First-principles data

crystal & symmetry & functional & volume [Å3/atom] \\
\hline
Na$_2$ZnH$_4$ & No. 227 & r2SCAN meta-GGA & 12.0 \\
B$_2$TeO$_6$ & No. 148 & r2SCAN+rVV10 & 11.0 \\